Computed values

With DFT-LDA, we obtain for a sheet of Fe$_4$Se$_3$S (remark: doubtful: the cell and its end members may not have kept one structure) a mixing enthalpy ΔH$_{mix}$ with respect to FeS and FeSe in the same 2D structure of -4.115 meV per atom.